Simulation summary

Within PBEsol, with faces that a learned potential relaxed and DFT didn't, Li<sub>7</sub>Ho<sub>2</sub>Ir<sub>4</sub>B<sub>6</sub> in P4/mbm, #127 (face: (0 0 1)) is found to have a formation energy of a 5 nm nanoparticle from MLIP-relaxed slabs (no DFT relaxation) of -0.175 eV per atom.
Within r²SCAN+U, with faces that a learned potential relaxed and DFT didn't, LiMg5NiScO8 in P4/mmm (face: (0 0 1)) is found to have a formation energy of a 5 nm nanoparticle from MLIP-relaxed slabs (no DFT relaxation) of -2.762 eV per atom.
Cs<sub>2</sub>InAsTe in Pbcm, #57 was studied in r²SCAN+rVV10, with faces that a learned potential relaxed and DFT didn't, where its formation energy of a 5 nm nanoparticle from MLIP-relaxed slabs (no DFT relaxation) equals -0.752 eV per atom.
Within r²SCAN, with faces that a learned potential relaxed and DFT didn't, Sc<sub>2</sub>CuIn in Fm-3m, #225 (face: (1 0 0)) is found to have a formation energy of a 5 nm nanoparticle from MLIP-relaxed slabs (no DFT relaxation) of -0.143 eV per atom.